Simulation summary

compound; symmetry; theory; lattice thermal conductivity along a at 300 K by the Boltzmann equation in r2SCAN [W/(m K)]; lattice thermal conductivity along b at 300 K by the Boltzmann equation in r2SCAN [W/(m K)]; lattice thermal conductivity along c at 300 K by the Boltzmann equation in r2SCAN [W/(m K)]; free path beyond which half of the heat is carried at 300 K by the Boltzmann equation in r2SCAN [nm]; mean lattice thermal conductivity with one isotope of each element at 300 K by the Boltzmann equation in r2SCAN [W/(m K)]; share of the heat-carrying phonons' scattering that is by four-phonon collisions at 300 K by the Boltzmann equation in r2SCAN [%]
ordered Ge0.5Si0.5; R-3m, #166; r2SCAN; 71.29; 71.29; 55.41; 228.1; 75.66; 7.5
stannite-type CZGeS; -; r2SCAN; 9.76; 9.76; 8.49; 171.0; 9.44; 13.7